1. a shorted capacitor of polar (Pca21) Hf0.5Zr0.5O2 (001) between CoAl(110) electrodes, 8 cation planes thick, ordered alloy, CsCl-type CoAl strained to fit the film, abrupt single-domain model, polarization counted from cubic fluorite, at the interface that the polarization points toward: r2SCAN+rVV10 (remark: not checked against measurements; the electrode is strained by up to 6.9%; the film reconstructed here) areal density of contacts from the film's O to the electrode's Al 2.5 per nm², shortest length of contacts from the film's O to the electrode's Al 1.92 Å, mean length of contacts from the film's O to the electrode's Al 1.93 Å, areal density of contacts from the film's O to the electrode's Co 5.0 per nm², shortest length of contacts from the film's O to the electrode's Co 2.02 Å, mean length of contacts from the film's O to the electrode's Co 2.03 Å
2. amorphous In-Zn oxide (In:Zn = 1:1), In atom (bonded to 6 O; 3.93 Å from the defect) at an O vacancy holding one H (charge +1; as H on metal; the missing O was bonded to 3 In and 1 Zn; nearest metals Zn at 2.0 Å, In at 2.2 Å, In at 2.2 Å, In at 2.7 Å and Zn at 3.3 Å): DFT-r2SCAN (remark: such values missed their lab check, which had only other elements; a learned potential made the glass) quadrupole coupling C_Q of ¹¹⁵In -174 MHz, field-gradient asymmetry η 0.20
3. amorphous indium gallium oxide with an atomic In:Ga ratio of 1:5, O atom (neighbours Ga at 1.78 Å (which has 3 O), In at 2.09 Å (6 O), In at 2.19 Å (6 O); 3.19 Å from the defect) at an O vacancy holding one H (charge 0; as H on metal; the missing O was bonded to 1 In and 2 Ga; nearest metals In at 1.9 Å, Ga at 2.0 Å, Ga at 2.3 Å, Ga at 3.2 Å and Ga at 3.6 Å): LAK on r2SCAN geometries (remark: not checked against measurements; a learned potential made the glass; this form is never the stable one in HSE06) isotropic ¹⁷O hyperfine coupling -16.3 MHz, principal ¹⁷O hyperfine value (smallest in size) -7.1 MHz, principal ¹⁷O hyperfine value (middle in size) -7.6 MHz, principal ¹⁷O hyperfine value (largest in size) -34.0 MHz
4. surface reaction CCCCO_ads → CCC_ads + CO_ads over Mo(110): optB88-vdW//rev-vdW-DF2 (remark: the same calculation in rev-vdW-DF2 missed its lab check) activation barrier from the adsorbed reactant 0.61 eV
5. reaction XeF2(g) + e⁻ → XeF⁺(g) + F(g) + 2e⁻: ωB97M-V//ωB97X-D3(BJ) (remark: not checked against measurements) thermochemical threshold energy at 0 K 12.73 eV
6. β-Si3N4, P replacing N, charge +1, spin 1/2, on the N site with 3 Si at a mean 1.73 Å, about C3h symmetry, nucleus: Si with 4 N at 1.72 to 1.74 Å, 3.97 Å from the atom with the most spin, mean of 6 alike: r2SCAN on HSE06 geometries (remark: this charge is never the stable one; the isotropic part lacks core polarization) isotropic ²⁹Si hyperfine coupling a -0.50 MHz, axial ²⁹Si hyperfine coupling b (A∥ = a + 2b) -0.20 MHz
7. Si/Ti-terminated TiSi(210) with one Si atom 5.0 Å below the surface replaced by As, axes b < c < a: rev-vdW-DF2 height of As above the clean surface's top atoms -4.98 Å, displacement of As from the lattice site 0.06 Å, distance from As to the nearest Si 2.51 Å, distance from As to the nearest Ti 2.54 Å, Bader charge of As -1.33 e, largest displacement of a host atom 0.09 Å
8. gaseous GeI2, name: diiodogermylene: binary-encounter-Bethe (BEB) theory on Hartree-Fock orbitals with an ωB97M-V threshold (remark: not checked against measurements) total electron-impact ionization cross section at 10 eV 0.321 Å², total electron-impact ionization cross section at 12 eV 1.89 Å², total electron-impact ionization cross section at 15 eV 4.94 Å², total electron-impact ionization cross section at 20 eV 8.65 Å², total electron-impact ionization cross section at 30 eV 12.6 Å², total electron-impact ionization cross section at 50 eV 14.4 Å²
9. wurtzite AlN (P63mc), Si on N's site, charge -1: PBEsol (partly with r2SCAN force constants) + T-matrix (remark: not checked against measurements; the defect's scattering is probably a little low; a weak resonance can come from the cell's size; the change in the bonds probably reaches beyond the atoms calculated) resonant phonon-scattering frequency 4.5 THz
10. gas-phase reaction TaF4(OSiMe3) → TaF4 + OSiMe3: a collision-limit estimate on r2SCAN-D4//PBE0-D3(BJ) (remark: not checked against measurements) log10 of an upper bound on the high-pressure rate constant in s⁻¹ (200 °C) -37.4, log10 of an upper bound on the high-pressure rate constant in s⁻¹ (300 °C) -27.5, log10 of an upper bound on the high-pressure rate constant in s⁻¹ (400 °C) -20.6
11. the gas-phase dissociative ionization e⁻ + NiCl2(OMe2) → NiCl(OMe2) + Cl⁺ + 2 e⁻: B2GP-PLYP-D3(BJ)//ωB97X-D3(BJ) (remark: not checked against measurements; the double hybrid and the other functionals disagree) thermochemical threshold energy at 0 K 15.71 eV
12. missing O atom with N added, near the boundary of amorphous HfO2 on amorphous In2O3, within non-crystalline HfO2, 1.0 Å from interface no. 1: DFT-HSE06 (remark: one site in one model) net spin moment (charge state +4) 1 μB, length of the N atom's shortest bond, to O (charge state +4) 1.315 Å, intrinsic atomic orbital (IAO) charge of the N atom (charge state +4) 0.14 e, largest Hirshfeld spin of one atom, on N (charge state +4) 0.53 μB
13. amorphous indium gallium zinc oxide with an atomic ratio of In:Ga:Zn = 1:3:6, O atom (of a hydroxyl; neighbours Zn at 1.97 Å (which has 4 O), In at 2.14 Å (5 O); H at 0.970 Å; 0.97 Å from the defect) at interstitial H (charge +1; as a hydroxyl; nearest metals Zn at 2.5 Å, Zn at 2.5 Å, In at 2.7 Å, Ga at 2.9 Å and Zn at 3.0 Å): DFT-r2SCAN (remark: not checked against measurements; a learned potential made the glass; the structure isn't a minimum in HSE06; without the cell's charged background, about 0.2 eV higher per unit of positive charge; with the core hole its sign may differ) initial-state O 1s binding-energy shift (relative to its element's mean in the defect-free film) 0.56 eV, initial-state O 1s binding-energy shift (relative to the same atom without the defect) 1.00 eV
14. BMe3 adsorbed on α-quartz SiO2(0001) with 9.7 geminal silanols per nm², undissociated, 0.70 molecules/nm²: ωB97M-V//r2SCAN+rVV10 (remark: the same calculation in r2SCAN+rVV10 missed its lab check) adsorption energy (negative if bound) -0.40 eV
15. SiH2Cl2(a) → SiHCl2(a) + H(a) on the Si-terminated (112) face of the tetragonal polymorph of WSi2: harmonic transition-state theory on RPBE//rev-vdW-DF2 (remark: the reactant is unbound in this method, so this means little) log10 of the forward rate constant in s⁻¹ (200 °C) 9.3, log10 of the forward rate constant in s⁻¹ (300 °C) 9.7, log10 of the forward rate constant in s⁻¹ (400 °C) 10.0
16. the superlattice intrinsic stacking fault on (1 1 1) with displacement vector 1/3[-1 -1 2] in L12 Al3Li: LAK + Landauer transport (remark: the same calculation in r2SCAN missed its lab check on pure metals' clean boundaries) specific resistance 0.361 fΩ m², mean electron reflection probability 24.1 %, Landauer conductance per area 0.6675 ×10¹⁵ S/m²